compound  space group  case  theory  computed widest band gap in the vicinity of the Fermi level [eV]  computed E_LUMO − E_HOMO [eV]  experimental value
ordered In0.25Ga0.75As  I-42m, #121  germanium-on-gallium substitution (Ge_Ga) (site 2 of 2), on 1 of 12 sublattice sites  DFT-HSE06  0.686  0.000  In0.25Ga0.75As (alloy, F-43m): band gap 1.18 eV (film, strained on GaAs, optical measurement)